First-principles data

* NbMoN2 [P-6m2]: r²SCAN+SOC density of states within about 0.4 eV of the Fermi level 0.404 states/eV per atom
* Ta3CN2 [Amm2]: GGA-PBEsol lattice constant a 2.908 Å, lattice constant b 9.140 Å, lattice constant c 5.164 Å, density 14.10 g/cm³, mean distance to the nearest neighbour 2.084 Å, shortest distance between two atoms 2.033 Å
* GaAlAs2(11-20) [P3m1], 10.0 Å slab: PBE+D3 ionization energy 5.2 eV
* Au4As5P [Cm]: GGA-PBEsol energy of mixing from Au2P3 and Au2As3 in the C2/m structure 36.56 meV/atom
* GaSb, (110)-oriented film, approx. thickness 11 Å, P instead of the outermost Sb: GGA-PBE ionization energy 4.7 eV
* β-InGaO3(100), 12.7 Å slab: MACE-MPA-0 (machine-learned potential) surface energy 0.4 J/m2
* Ga2AlP3, (010)-oriented film, ≈12-Å-thick layer, film plane {110} in the underlying cubic frame, outermost P exchanged for N: r²SCAN electron affinity 4.9 eV
* NaCuAs [P6_3/mmc], neutral Cu vacancy defect, 24-atom supercell, elemental reference states: GGA-PBE (remark: doubtful) formation energy 1.0 eV